Relaxed structures from a DFT study of these cases:
- C on O's site with added H near the interface of amorphous SiO2 on amorphous InGaZnO4 (model 2)
- C on O's site near the interface of amorphous SiO2 on amorphous InGaZnO4 (model 2)

They can include metastable forms and reference structures, such as a clean host or a free molecule. Learned potentials proposed many of the starting structures, and made any amorphous part.

A periodic cell (CGa20HIn20O149Si35Zn20, charge +2, net moment 1 μB), relaxed in r2SCAN:
246
Lattice="11 0 0 0 11 0 0 0 26.7144" pbc="T T T"
O 4.699 3.179 0.006
O 3.457 9.103 0.024
In 8.387 5.845 0.063
Zn 8.976 1.175 0.215
O 6.95 1.492 0.192
Zn 10.688 3.526 0.614
O 7.181 4.01 0.565
O 6.64 6.938 0.695
Zn 5.82 0.164 0.859
O 6.749 9.498 0.866
O 9.72 10.541 0.932
Ga 2.51 10.528 1.054
Zn 2.665 7.594 1.158
O 9.717 7.782 1.192
Zn 2.326 2.576 1.723
O 3.94 6.29 1.691
O 4.193 0.052 1.758
O 9.512 2.411 1.802
O 1.44 9.172 1.772
O 0.982 4.098 2.027
O 1.596 0.857 2.142
O 9.049 5.368 2.069
In 8.491 9.217 2.158
Zn 10.727 6.563 2.264
Zn 10.561 0.731 2.387
In 7.883 3.509 2.555
In 5.723 6.697 2.567
O 1.474 6.855 2.948
O 3.459 3.337 3.033
In 2.826 5.281 3.164
O 6.582 2.088 3.366
O 7.462 7.712 3.422
Ga 4.544 10.338 3.446
O 8.958 10.82 3.457
Ga 1.627 8.623 3.581
O 6.758 5.151 3.701
O 3.526 8.827 3.724
In 0.059 3.61 3.819
Ga 8.497 6.056 3.796
O 6.333 10.25 3.813
Zn 4.81 2.467 4.051
Ga 7.439 0.697 4.216
Zn 1.912 0.844 4.191
O 0.161 1.644 4.29
O 10.07 6.824 4.345
O 9.134 4.112 4.371
O 4.461 6.334 4.412
O 3.841 0.69 4.496
O 0.855 10.03 4.554
Zn 10.031 0.121 5.133
O 1.55 4.7 5.088
Zn 6.906 8.739 5.114
Ga 5.733 5.281 5.389
Ga 3.727 7.775 5.43
O 1.812 7.844 5.541
O 8.516 1.366 5.59
O 4.596 3.726 5.649
In 0.28 6.395 5.989
O 4.999 9.091 6.016
O 8.374 9.599 6.066
Ga 2.79 3.707 6.152
O 6.69 6.915 6.23
O 2.401 1.895 6.339
In 8.88 3.307 6.332
Ga 1.05 9.526 6.368
In 4.27 0.144 6.533
O 6.07 1.074 6.497
O 6.995 4.391 6.527
O 10.959 0.038 6.926
O 9.55 5.432 6.958
O 4.014 6.648 6.996
O 10.803 3.079 7.187
O 2.608 10.05 7.173
Zn 7.798 0.467 7.259
Ga 0.833 1.604 7.279
Zn 6.035 2.838 7.276
Ga 7.828 5.997 7.368
Zn 5.447 7.896 7.528
O 10.933 8.42 7.481
Ga 9.134 8.949 7.561
O 2.776 4.215 7.933
O 1.001 6.152 8.119
O 8.048 2.353 8.161
Zn 10.868 4.598 8.332
Ga 2.923 6.055 8.343
O 8.466 7.522 8.563
O 4.203 0.812 8.714
O 8.429 10.253 8.725
Zn 3.283 2.713 9.025
O 1.482 1.569 9.103
O 5.366 3.172 9.11
O 7.407 5.39 9.097
In 2.562 10.563 9.139
Ga 0.739 7.832 9.221
O 2.623 7.739 9.343
O 5.444 8.543 9.275
Ga 8.638 2.823 9.819
Ga 5.873 4.812 9.759
O 9.679 4.417 9.906
O 4.241 5.822 9.895
Zn 9.974 10.701 9.854
Ga 9.025 6.204 9.972
O 0.686 9.725 9.98
In 7.301 8.897 10.248
In 5.511 1.318 10.302
O 9.885 1.562 10.473
O 10.631 7.155 10.548
Ga 4.225 7.723 10.481
Ga 0.617 2.281 10.625
H 0.968 5.058 10.754
O 3.237 3.166 10.957
O 7.326 2.352 11.124
O 6.485 10.67 11.181
C 0.712 4.144 11.316
O 8.185 7.077 11.36
O 9.01 9.834 11.365
Ga 3.981 4.709 11.607
O 5.936 4.905 11.618
O 3.986 0.52 11.679
O 5.725 7.941 11.798
In 1.846 10.355 11.81
O 3.218 8.684 11.87
O 1.175 1.413 12.207
In 8.069 0.687 12.305
In 9.77 8.199 12.354
O 0.535 4.278 12.529
O 2.946 5.875 12.534
In 4.982 9.789 12.529
In 3.194 2.028 12.847
Zn 6.456 3.388 12.937
In 6.886 6.454 12.909
Zn 2.177 7.491 13.104
O 4.44 3.702 13.281
O 0.644 8.798 13.336
O 6.402 1.55 13.587
Zn 0.348 2.534 13.758
O 7.759 4.636 13.795
O 2.399 10.619 13.818
O 9.514 2.658 13.908
O 8.578 10.649 13.941
O 8.523 7.536 13.981
In 3.604 5.235 14.431
O 5.351 6.511 14.411
O 5.421 10.255 14.402
O 2.116 2.941 14.58
Si 1.179 9.899 14.562
Si 5.667 0.764 14.829
Si 8.741 3.766 14.798
O 0.015 10.956 14.894
O 4.195 1.535 15.059
O 2.334 6.766 15.073
Si 9.442 10.679 15.273
Si 8.374 7.936 15.571
Si 3.145 2.532 15.787
O 7.707 3.005 15.798
O 9.77 4.577 15.818
Si 5.455 7.329 15.835
O 6.798 8.188 15.876
O 1.628 9.116 15.888
O 9.328 9.187 15.909
O 4.199 8.323 16.01
O 3.957 3.959 16.182
Si 2.647 7.905 16.216
O 6.408 0.837 16.262
O 9.054 0.771 16.38
O 8.725 6.759 16.583
Si 7.742 1.647 16.684
O 5.289 6.119 16.93
O 2.388 1.978 17.049
Si 9.423 5.451 17.178
Si 4.759 4.698 17.478
O 2.476 7.448 17.732
O 5.935 3.781 18.007
O 8.412 4.642 18.13
O 7.789 2.049 18.242
O 10.604 5.974 18.161
O 0.424 0.731 18.259
Si 1.707 1.718 18.491
O 3.633 4.824 18.596
Si 7.391 3.545 18.706
O 1.235 3.111 19.154
O 9.787 9.672 19.249
Si 2.506 7.833 19.31
O 2.832 0.988 19.4
Si 10.71 10.994 19.525
O 2.977 9.352 19.55
Si 10.802 6.433 19.728
O 1.036 7.469 19.841
Si 3.754 5.332 20.145
O 3.55 6.922 20.12
O 9.801 1.067 20.337
O 7.338 3.649 20.301
Si 2.539 10.694 20.345
O 9.589 7.309 20.384
O 0.088 5.051 20.549
O 0.943 10.601 20.517
Si 1.188 3.855 20.604
Si 9.214 8.882 20.592
O 5.226 5.106 20.688
O 2.625 4.525 20.952
O 7.624 8.968 20.951
Si 6.412 4.33 21.439
O 0.936 2.704 21.712
Si 9.322 0.504 21.786
O 9.78 9.892 21.8
O 3.227 10.909 21.774
O 7.702 0.471 21.869
O 5.54 9.873 22.218
Si 7.138 9.959 22.173
O 5.731 3.15 22.299
O 7.223 5.394 22.306
O 9.987 1.419 22.936
Si 4.317 10.645 22.928
Si 0.405 2.187 23.142
O 8.736 7.366 23.33
O 9.545 4.958 23.394
Si 8.185 5.843 23.521
O 4.888 1.008 23.589
Si 5.242 2.574 23.698
O 7.731 9.68 23.666
O 1.337 1.185 24.033
O 0.413 3.443 24.147
O 3.671 9.77 24.119
O 3.872 3.304 24.228
O 0.893 5.965 24.271
Si 8.794 8.644 24.325
Si 10.723 4.852 24.466
O 6.404 2.869 24.8
O 3.2 7.263 24.809
O 10.236 9.158 24.763
O 7.502 5.636 24.942
Si 3.919 8.653 25.253
Si 2.002 6.333 25.386
O 5.523 8.421 25.379
Si 1.138 1.268 25.649
Si 3.4 3.499 25.753
O 8.099 8.189 25.755
O 2.673 4.924 25.958
O 10.193 4.881 26.026
O 10.728 1.853 26.189
O 2.322 2.333 26.288
O 1.442 10.803 26.259
Si 6.317 2.952 26.416
Si 6.665 8.278 26.486
O 1.262 7.147 26.578
In 10.968 9.037 26.679

A periodic cell (CGa20HIn20O149Si35Zn20, charge +2, net moment 1 μB), relaxed in r2SCAN:
246
Lattice="11 0 0 0 11 0 0 0 26.7144" pbc="T T T"
O 3.459 9.102 0.013
O 6.938 1.515 0.148
In 8.39 5.874 0.079
Zn 8.966 1.174 0.175
Zn 10.682 3.528 0.615
O 7.172 4.027 0.564
O 6.628 6.959 0.695
Zn 5.82 0.194 0.848
O 6.733 9.518 0.851
O 9.7 10.538 0.908
Ga 2.515 10.519 1.029
Zn 2.677 7.588 1.16
O 9.705 7.773 1.179
O 4.19 0.055 1.743
Zn 2.327 2.573 1.706
O 3.934 6.264 1.689
O 9.501 2.389 1.771
O 1.451 9.168 1.777
O 0.986 4.086 2.03
O 1.583 0.85 2.091
O 9.057 5.357 2.068
In 8.47 9.21 2.139
Zn 10.725 6.57 2.262
Zn 10.547 0.725 2.35
In 7.891 3.488 2.538
In 5.715 6.669 2.566
O 3.455 3.304 3.041
O 1.474 6.836 2.954
In 2.831 5.258 3.17
O 6.603 2.056 3.356
O 7.455 7.677 3.413
Ga 4.562 10.297 3.413
O 8.99 10.766 3.466
Ga 1.673 8.602 3.583
O 6.766 5.106 3.677
O 3.575 8.766 3.675
O 6.36 10.223 3.728
In 0.09 3.606 3.838
Ga 8.499 6.028 3.793
Zn 4.823 2.421 4.017
Zn 1.921 0.791 4.1
Ga 7.448 0.658 4.216
O 0.197 1.628 4.252
O 10.063 6.823 4.33
O 9.15 4.082 4.358
O 4.468 6.262 4.427
O 3.832 0.647 4.456
O 0.94 10.01 4.586
Zn 10.113 0.11 5.099
O 1.596 4.668 5.097
Zn 6.883 8.715 5.055
Ga 5.777 5.193 5.368
Ga 3.77 7.724 5.438
O 1.866 7.816 5.526
O 8.56 1.281 5.568
O 4.623 3.662 5.657
In 0.308 6.435 5.949
O 5.047 9.03 5.948
O 8.285 9.532 6.123
Ga 2.815 3.636 6.154
O 6.743 6.739 6.197
In 8.948 3.196 6.298
O 6.086 0.955 6.378
O 2.48 1.812 6.435
Ga 1.117 9.515 6.425
In 4.203 0.145 6.502
O 7.065 4.235 6.495
O 9.673 5.378 6.936
O 0.004 10.997 6.896
O 10.893 3.057 7.04
O 4.087 6.653 7.051
Zn 7.791 0.276 7.205
Zn 6.057 2.686 7.226
Ga 0.859 1.535 7.329
Ga 7.897 5.795 7.34
O 2.706 9.856 7.283
O 10.911 8.357 7.407
Zn 5.629 7.831 7.458
Ga 9.081 8.784 7.558
O 2.736 4.131 7.947
O 8.119 2.127 8.091
O 1.204 6.252 8.126
Zn 0.167 4.576 8.158
Ga 3.079 5.947 8.376
O 8.322 7.334 8.457
O 4.224 0.705 8.651
O 8.429 10.021 8.803
Zn 3.192 2.49 8.957
O 5.394 3.071 9.02
O 1.296 1.84 9.118
O 7.672 4.999 9.104
O 5.488 8.796 9.05
Ga 0.835 7.888 9.168
In 3.571 9.72 9.186
O 2.761 7.697 9.608
Ga 6.016 4.65 9.711
Ga 8.476 2.359 9.818
O 4.303 5.58 9.872
Ga 9.096 6.23 9.879
O 0.891 9.743 9.864
Zn 9.973 10.162 9.992
C 10.416 4.722 10.14
O 10.459 7.531 10.309
In 7.163 8.801 10.295
In 5.308 1.25 10.386
O 10.02 3.45 10.436
O 9.605 1.021 10.565
Ga 0.231 1.898 10.57
H 0.319 4.993 10.704
O 3.62 2.605 11.011
O 7.186 2.159 11.119
O 3.667 10.72 11.109
Ga 3.784 7.128 11.156
O 8.082 6.946 11.279
O 6.294 10.552 11.296
Ga 4.124 4.313 11.552
O 6.013 4.708 11.589
O 8.824 9.581 11.56
O 5.499 7.76 11.745
In 1.696 10.239 11.731
O 1.133 1.344 11.999
In 7.955 0.45 12.271
O 3.1 5.711 12.25
O 2.942 8.435 12.308
In 9.781 7.947 12.413
In 4.767 9.605 12.587
In 6.827 6.326 12.865
Zn 6.434 3.256 13.031
O 0.164 6.474 12.966
In 2.826 1.969 13.055
O 4.404 3.557 13.281
O 0.497 9.265 13.288
Zn 1.717 7.437 13.396
O 6.245 1.439 13.548
Zn 10.82 4.846 13.572
O 2.407 10.943 13.746
O 9.902 3.333 13.823
O 8.823 0.368 14.038
O 7.573 4.568 13.95
O 8.4 7.343 13.976
In 3.578 5.179 14.326
O 5.302 6.479 14.388
O 5.236 10.251 14.414
Si 1.21 10.159 14.527
O 2.201 3.303 14.646
Si 5.539 0.756 14.854
Si 8.771 3.869 14.852
O 2.323 6.643 15.146
O 0.143 0.103 15.244
O 4.103 1.577 15.151
Si 9.544 10.805 15.321
Si 8.328 7.958 15.494
O 9.339 9.199 15.485
O 1.771 9.119 15.618
O 8.012 2.779 15.735
Si 3.159 2.714 15.84
Si 5.478 7.307 15.806
O 6.758 8.263 15.757
O 9.643 4.842 15.88
O 4.207 8.252 16.034
O 6.365 0.875 16.243
O 4.091 4.056 16.188
Si 2.648 7.895 16.177
O 8.966 0.476 16.666
Si 7.765 1.534 16.736
O 8.69 7.01 16.733
O 5.487 6.15 16.955
O 2.362 2.183 17.087
Si 9.328 5.645 17.283
Si 4.834 4.776 17.489
O 2.351 7.602 17.712
O 5.921 3.773 18.049
O 8.329 4.736 18.148
O 0.414 0.875 18.287
O 7.781 2.087 18.25
O 10.539 6.081 18.26
Si 1.693 1.866 18.517
O 3.67 4.966 18.561
Si 7.38 3.572 18.731
O 1.218 3.25 19.196
Si 2.484 7.955 19.295
O 9.811 9.77 19.272
O 2.821 1.121 19.416
Si 10.7 0.119 19.539
O 2.935 9.48 19.526
Si 10.801 6.539 19.815
O 1.053 7.554 19.9
Si 3.78 5.468 20.113
O 3.586 7.061 20.051
O 7.332 3.676 20.327
Si 2.525 10.816 20.347
O 9.763 1.17 20.351
O 9.599 7.425 20.462
O 0.931 10.746 20.543
Si 1.208 3.982 20.647
O 0.089 5.161 20.636
Si 9.225 8.999 20.619
O 5.249 5.211 20.665
O 2.646 4.679 20.934
O 7.631 9.085 20.953
Si 6.391 4.386 21.439
O 0.993 2.815 21.748
Si 9.312 0.611 21.811
O 9.781 10.005 21.829
O 3.231 10.983 21.773
O 7.694 0.567 21.93
O 5.542 9.941 22.226
Si 7.138 10.043 22.196
O 5.665 3.22 22.279
O 7.214 5.422 22.326
O 10.001 1.531 22.94
Si 4.31 10.7 22.931
Si 0.435 2.262 23.155
O 8.72 7.396 23.335
O 9.536 4.98 23.417
Si 8.178 5.872 23.538
O 4.877 1.061 23.602
Si 5.215 2.631 23.687
O 7.73 9.723 23.679
O 1.349 1.226 24.024
O 3.669 9.806 24.113
O 3.842 3.349 24.223
O 0.441 3.495 24.186
O 0.872 6.017 24.272
Si 8.785 8.672 24.329
Si 10.718 4.891 24.486
O 6.387 2.936 24.778
O 3.19 7.288 24.785
O 10.233 9.176 24.761
O 7.5 5.668 24.96
Si 3.916 8.673 25.234
Si 1.995 6.365 25.378
O 5.518 8.429 25.358
Si 1.139 1.28 25.64
Si 3.383 3.53 25.752
O 8.092 8.217 25.758
O 10.196 4.91 26.047
O 2.654 4.955 25.957
O 10.725 1.857 26.175
O 1.445 10.808 26.234
O 2.316 2.353 26.287
Si 6.308 2.986 26.397
Si 6.65 8.293 26.478
O 1.267 7.177 26.578
O 4.689 3.208 26.71
In 10.965 9.04 26.674

A periodic cell (CGa20HIn20O149Si35Zn20, charge +1), relaxed in r2SCAN:
246
Lattice="11 0 0 0 11 0 0 0 26.7144" pbc="T T T"
In 0.01 8.967 0.002
O 6.983 1.448 0.091
In 8.436 5.798 0.116
O 3.549 8.975 0.129
Zn 9.019 1.082 0.165
Zn 10.718 3.449 0.643
O 7.23 3.954 0.565
O 6.721 6.906 0.746
Zn 5.891 0.159 0.886
O 6.788 9.467 0.873
O 9.747 10.457 0.924
Ga 2.57 10.445 1.035
Zn 2.714 7.479 1.213
O 9.748 7.688 1.22
O 9.514 2.293 1.737
Zn 2.368 2.506 1.697
O 3.996 6.143 1.69
O 4.249 10.99 1.744
O 1.462 9.115 1.774
O 1.646 0.781 2.07
O 1.013 3.998 2.068
O 9.098 5.258 2.094
In 8.504 9.118 2.182
Zn 10.758 6.444 2.284
Zn 10.582 0.653 2.353
In 7.931 3.37 2.556
In 5.767 6.55 2.587
O 1.525 6.753 2.907
O 3.507 3.216 3.033
In 2.881 5.168 3.188
O 6.636 1.927 3.349
Ga 4.601 10.178 3.394
O 7.505 7.548 3.456
O 8.991 10.671 3.476
Ga 1.673 8.512 3.574
O 6.81 4.984 3.696
O 3.581 8.665 3.656
O 6.394 10.082 3.714
Ga 8.546 5.902 3.827
In 0.171 3.514 3.919
Zn 4.857 2.309 4.015
Zn 1.977 0.699 4.088
O 0.229 1.507 4.185
Ga 7.425 0.535 4.293
O 3.884 0.526 4.439
O 9.198 3.957 4.354
O 4.518 6.173 4.419
O 10.121 6.663 4.387
O 0.961 9.922 4.571
O 1.672 4.598 5.101
Zn 6.889 8.584 5.076
Zn 10.159 10.983 5.066
Ga 5.816 5.094 5.389
Ga 3.772 7.637 5.412
O 1.851 7.714 5.495
O 8.635 1.136 5.569
O 4.673 3.568 5.652
O 5.074 8.912 5.936
In 0.317 6.328 6.054
O 8.322 9.356 6.117
Ga 2.877 3.548 6.155
O 6.17 0.811 6.262
O 2.556 1.714 6.334
In 9.007 3.054 6.278
O 6.742 6.579 6.29
Ga 1.128 9.383 6.409
In 4.271 0.015 6.489
O 7.116 4.098 6.483
O 0.019 2.888 6.83
O 0.036 10.866 6.884
O 9.702 5.166 7.044
O 4.024 6.584 6.989
Zn 7.875 0.137 7.213
Ga 0.967 1.377 7.241
Zn 6.128 2.527 7.206
O 2.722 9.751 7.241
Ga 7.899 5.569 7.428
O 10.916 8.225 7.421
Zn 5.586 7.687 7.495
Ga 9.054 8.561 7.559
O 2.721 4.067 7.947
O 8.101 2.021 8.005
Zn 0.362 4.307 8.07
O 1.196 6.117 8.17
Ga 3.111 5.914 8.397
O 8.3 7.107 8.479
O 4.264 0.612 8.585
O 8.438 9.844 8.767
O 1.417 1.677 9.022
Zn 3.266 2.476 8.991
O 5.44 2.98 8.964
O 5.464 8.764 9.019
Ga 0.848 7.806 9.22
In 3.513 9.658 9.18
O 7.663 4.661 9.278
Ga 8.411 2.752 9.612
O 2.732 7.609 9.63
O 10.245 3.463 9.743
O 4.52 5.802 9.692
Ga 5.851 4.532 9.868
O 0.968 9.711 9.883
Zn 10.049 10.092 9.857
Ga 9.124 6.159 9.961
H 0.397 5.141 10.165
O 9.564 1.025 10.264
Ga 0.19 1.873 10.327
O 10.413 7.568 10.3
In 7.111 8.765 10.286
In 5.285 1.209 10.37
C 10.415 4.753 10.463
O 3.772 2.554 10.918
O 7.359 2.288 11.095
O 3.67 10.652 11.056
O 7.987 6.928 11.236
Ga 3.863 7.038 11.162
O 6.362 10.63 11.231
O 8.872 9.545 11.468
O 5.86 4.592 11.775
O 5.511 7.86 11.793
In 1.718 10.394 11.764
In 8.213 0.461 11.865
O 0.834 1.386 11.928
Ga 4.088 3.733 12.23
O 3.38 5.627 12.257
O 2.937 8.422 12.337
Zn 10.592 4.785 12.383
In 9.682 7.926 12.425
In 4.744 9.685 12.607
Zn 7.077 3.274 12.782
In 6.706 6.306 12.825
O 10.98 6.495 13.082
Zn 1.548 7.484 13.247
O 0.38 9.269 13.247
O 5.429 2.531 13.431
O 2.772 3.549 13.523
O 8.155 4.646 13.6
O 2.093 0.088 13.817
O 8.488 0.804 13.822
In 1.187 2.167 13.845
O 10.462 3.503 13.814
O 8.155 7.404 13.915
O 5.388 10.909 14.05
In 3.245 5.361 14.378
O 5.211 6.39 14.421
Si 0.935 10.194 14.503
Si 5.253 1.399 14.624
Si 9.258 4.117 14.733
O 10.801 0.269 14.957
Si 9.174 0.044 15.053
O 8.973 9.444 15.091
O 2.064 6.846 15.161
O 3.821 1.668 15.326
Si 8.115 8.114 15.371
O 8.485 3.034 15.608
O 4.001 8.488 15.603
Si 5.234 7.434 15.694
O 6.548 8.345 15.721
O 1.444 9.306 15.745
O 6.304 1.664 15.839
O 1.462 2.808 15.758
O 9.836 5.199 15.799
Si 2.487 8.123 16.096
Si 2.971 2.689 16.216
O 3.76 4.226 16.212
O 8.64 0.59 16.465
Si 7.74 1.927 16.502
O 8.709 7.324 16.632
O 4.993 6.463 16.97
Si 9.365 5.943 17.166
Si 4.58 4.976 17.46
O 3.027 2.216 17.739
O 2.503 7.85 17.667
O 5.878 4.145 17.826
O 7.722 2.429 18.032
O 8.299 5.049 17.981
O 10.536 6.33 18.207
O 0.66 0.977 18.471
Si 7.312 3.904 18.54
O 3.594 5.028 18.71
Si 1.916 1.978 18.869
O 1.286 3.387 19.335
Si 2.542 8.124 19.266
O 9.847 9.925 19.281
Si 10.789 0.223 19.626
O 2.945 9.655 19.559
Si 10.822 6.704 19.77
O 1.103 7.682 19.829
O 2.819 1.289 20.026
O 3.624 7.224 20.044
O 7.239 3.927 20.141
Si 3.745 5.629 20.218
O 9.818 1.273 20.411
O 9.636 7.574 20.453
O 0.055 5.324 20.599
Si 9.242 9.133 20.609
Si 2.503 10.816 20.605
Si 1.188 4.17 20.746
O 0.903 10.72 20.706
O 5.189 5.371 20.828
O 7.647 9.189 20.943
O 2.586 4.927 21.089
Si 6.402 4.492 21.408
O 0.938 3.012 21.85
Si 9.326 0.701 21.858
O 9.767 10.093 21.861
O 7.708 0.635 21.998
O 3.155 10.696 22.046
O 5.768 3.256 22.234
Si 7.19 10.087 22.244
O 7.311 5.436 22.313
O 5.598 9.935 22.316
O 10.011 1.602 23.003
Si 4.38 10.667 23.07
Si 0.452 2.321 23.221
O 8.783 7.391 23.354
O 4.919 1.111 23.54
O 9.602 4.963 23.463
Si 5.294 2.668 23.642
Si 8.244 5.866 23.556
O 7.803 9.726 23.71
O 1.385 1.235 24.007
O 3.924 3.384 24.193
O 0.489 3.486 24.324
O 0.917 6.008 24.286
Si 8.85 8.661 24.358
O 3.86 9.882 24.372
Si 10.768 4.892 24.553
O 6.464 2.931 24.746
O 3.223 7.302 24.773
O 10.302 9.152 24.79
O 7.558 5.654 24.974
Si 4.006 8.611 25.34
Si 2.056 6.35 25.379
O 5.589 8.279 25.409
Si 1.22 1.231 25.637
Si 3.451 3.511 25.728
O 8.164 8.195 25.783
O 2.729 4.941 25.941
O 10.255 4.899 26.112
O 10.804 1.773 26.204
O 1.564 10.756 26.201
O 2.389 2.329 26.261
Si 6.371 2.933 26.368
Si 6.732 8.231 26.519
O 1.323 7.132 26.589
O 4.756 3.168 26.676

A periodic cell (CGa20HIn20O149Si35Zn20, charge +1), relaxed in r2SCAN:
246
Lattice="11 0 0 0 11 0 0 0 26.7144" pbc="T T T"
In 10.985 8.999 0.038
O 6.98 1.443 0.137
In 8.393 5.78 0.077
Zn 9.017 1.124 0.23
O 3.511 9.018 0.177
Zn 10.712 3.488 0.638
O 7.238 3.946 0.557
O 6.702 6.89 0.752
Zn 5.875 0.15 0.919
O 6.793 9.466 0.898
O 9.736 10.502 0.977
Ga 2.536 10.486 1.114
Zn 2.666 7.53 1.262
O 9.732 7.75 1.266
Zn 2.366 2.525 1.709
O 3.962 6.195 1.704
O 4.233 0.023 1.79
O 9.539 2.356 1.814
O 1.418 9.161 1.842
O 1.013 4.038 2.047
O 9.072 5.293 2.096
O 1.626 0.824 2.175
In 8.491 9.165 2.234
Zn 10.729 6.499 2.313
Zn 10.572 0.674 2.433
In 7.899 3.415 2.575
In 5.732 6.597 2.598
O 1.497 6.803 2.945
O 3.513 3.265 3.011
In 2.837 5.199 3.188
O 6.626 1.969 3.381
Ga 4.579 10.227 3.45
O 7.472 7.596 3.465
O 8.972 10.733 3.525
Ga 1.615 8.565 3.647
O 6.771 5.033 3.693
O 3.524 8.736 3.72
In 0.077 3.535 3.829
Ga 8.512 5.954 3.83
O 6.375 10.138 3.775
Zn 4.835 2.349 4.033
Zn 1.947 0.8 4.238
Ga 7.419 0.596 4.346
O 0.168 1.565 4.299
O 9.151 4.017 4.401
O 4.459 6.221 4.427
O 10.092 6.699 4.401
O 3.88 0.575 4.5
O 0.89 9.979 4.682
O 1.567 4.606 5.088
Zn 6.888 8.611 5.126
Zn 10.103 -0.001 5.162
Ga 5.746 5.127 5.374
Ga 3.73 7.677 5.442
O 1.799 7.745 5.533
O 8.622 1.223 5.64
O 4.609 3.604 5.611
O 5.045 8.961 5.967
Ga 2.818 3.604 6.129
In 0.279 6.296 6.071
O 8.34 9.419 6.118
O 6.653 6.696 6.243
O 6.152 0.914 6.348
O 2.415 1.779 6.252
In 8.946 3.176 6.352
O 7.001 4.177 6.499
Ga 1.106 9.392 6.488
In 4.306 10.996 6.521
O 3.977 6.639 7.021
O 9.543 5.314 7.084
O 0.012 10.922 7.069
O 10.86 2.973 7.23
Zn 7.846 0.269 7.267
Ga 0.939 1.509 7.316
Zn 6.082 2.626 7.347
O 2.708 9.793 7.27
Ga 7.737 5.736 7.412
O 10.885 8.268 7.501
Zn 5.498 7.762 7.552
Ga 9.031 8.699 7.624
O 2.893 4.047 7.907
O 7.989 2.193 8.09
O 1.145 6.065 8.113
Zn 0.008 4.48 8.429
Ga 3.054 5.887 8.393
O 4.316 0.596 8.603
O 8.186 7.326 8.563
O 8.612 10.139 8.74
Zn 3.259 2.404 8.948
O 1.531 1.343 9.064
O 7.341 4.987 9.142
O 5.424 8.8 9.105
Zn 10.508 10.678 9.11
O 5.304 2.919 9.24
In 3.409 9.691 9.243
Ga 0.765 7.722 9.266
O 2.667 7.597 9.633
Ga 8.627 2.74 9.688
O 4.397 5.819 9.747
O 9.718 4.228 9.925
Ga 5.732 4.595 9.911
Ga 8.917 5.956 9.905
O 0.943 9.587 9.919
H 1.499 4.548 9.969
O 9.871 1.333 10.131
In 5.478 1.067 10.335
O 10.467 6.962 10.286
In 7.15 8.614 10.31
Ga 0.57 2.142 10.482
O 2.912 3.261 10.787
C 1.53 3.808 10.779
O 7.457 2.131 11.041
O 3.726 10.794 11.099
Ga 3.842 7.067 11.167
O 6.503 10.521 11.236
O 7.996 6.702 11.31
O 8.916 9.287 11.37
In 8.533 0.285 11.601
O 5.756 4.515 11.802
O 5.549 7.787 11.818
In 1.729 10.318 11.838
O 0.748 1.151 12.02
Ga 3.939 3.841 12.211
Zn 0.662 4.754 12.264
In 9.743 7.689 12.337
O 2.991 8.509 12.298
O 3.346 5.747 12.38
In 4.859 9.682 12.566
Zn 7.009 3.076 12.709
In 6.716 6.172 12.901
O 5.186 2.26 12.955
O 0.184 6.407 12.99
Zn 1.643 7.539 13.319
O 0.449 9.202 13.35
O 8.613 0.658 13.58
O 2.748 3.58 13.603
O 10.584 3.603 13.585
O 8.025 4.426 13.638
O 2.128 0.067 13.934
In 1.12 2.096 13.863
O 8.246 7.212 13.922
O 5.408 10.849 14.101
Si 5.231 1.407 14.4
In 3.25 5.378 14.48
O 5.229 6.331 14.472
Si 9.366 4.065 14.566
Si 0.961 10.172 14.597
Si 9.149 10.938 14.904
O 10.775 0.214 15.014
O 9.024 9.333 14.97
O 2.081 6.888 15.216
O 3.948 1.736 15.315
O 6.475 2.057 15.262
Si 8.182 8.017 15.325
O 8.947 2.825 15.51
O 4.057 8.471 15.643
O 9.827 5.188 15.672
Si 5.28 7.405 15.721
O 6.615 8.277 15.671
O 1.474 2.717 15.765
O 1.49 9.327 15.87
O 8.359 0.442 16.217
Si 7.797 1.951 16.212
Si 2.99 2.656 16.206
Si 2.543 8.142 16.167
O 3.71 4.229 16.261
O 8.768 7.293 16.632
O 5.029 6.442 17.006
Si 9.377 5.862 17.084
Si 4.548 4.976 17.496
O 3.046 2.143 17.72
O 2.606 7.81 17.723
O 7.638 2.393 17.76
O 8.263 4.964 17.842
O 5.803 4.094 17.865
O 10.521 6.192 18.187
Si 7.289 3.822 18.432
O 0.67 0.922 18.479
O 3.543 5.059 18.726
Si 1.935 1.919 18.857
O 1.318 3.33 19.334
Si 2.558 8.07 19.322
O 9.855 9.876 19.292
Si 10.796 0.175 19.636
O 2.952 9.599 19.62
Si 10.815 6.628 19.734
O 1.085 7.623 19.783
O 2.838 1.236 20.02
O 7.269 3.812 20.048
O 3.602 7.179 20.167
Si 3.752 5.579 20.256
O 9.815 1.222 20.414
O 9.632 7.511 20.42
O 0.087 5.272 20.594
Si 9.242 9.072 20.61
Si 2.505 10.781 20.633
Si 1.21 4.107 20.748
O 0.905 10.69 20.729
O 5.23 5.286 20.767
O 7.646 9.131 20.958
O 2.618 4.835 21.126
Si 6.46 4.415 21.332
O 0.933 2.952 21.849
Si 9.328 0.646 21.862
O 9.765 10.035 21.866
O 7.709 0.584 21.997
O 3.145 10.688 22.082
O 5.824 3.224 22.227
O 7.381 5.378 22.216
O 5.589 9.904 22.336
Si 7.184 10.041 22.251
O 10.006 1.555 23.008
Si 4.381 10.658 23.091
Si 0.438 2.291 23.23
O 8.777 7.369 23.344
O 9.626 4.957 23.434
O 4.93 1.105 23.532
Si 8.25 5.832 23.504
Si 5.317 2.658 23.635
O 7.789 9.691 23.724
O 1.365 1.218 24.045
O 3.951 3.385 24.194
O 0.483 3.476 24.317
O 0.923 6.009 24.311
Si 8.838 8.626 24.366
O 3.856 9.911 24.414
Si 10.772 4.89 24.542
O 6.479 2.894 24.755
O 3.201 7.336 24.823
O 10.28 9.129 24.821
O 7.541 5.608 24.911
Si 2.046 6.363 25.417
Si 3.981 8.645 25.393
O 5.562 8.307 25.461
Si 1.204 1.252 25.672
Si 3.46 3.518 25.727
O 8.144 8.139 25.787
O 2.739 4.948 25.946
O 10.228 4.909 26.094
O 10.789 1.807 26.236
O 2.388 2.343 26.273
O 1.53 10.787 26.275
Si 6.371 2.917 26.374
Si 6.724 8.229 26.545
O 1.298 7.137 26.627
O 4.761 3.168 26.678
